{"formula": "GaN", "sg": "P6₃mc", "case": "Sn substituting for Ga at an undissociated basal screw dislocation, Burgers vector 1/3⟨11-20⟩, line along ⟨11-20⟩, core structure: shuffle set, in the middle of a six-membered ring, one defect per 12.7 Å of line", "xc": "dielectric-dependent r²SCAN hybrid on r²SCAN geometries", "remark": "the same calculation in r2SCAN missed its lab check in Si", "defect–dislocation interaction energy at defect charge q = +1, with attraction counted as positive [eV]": 0.55}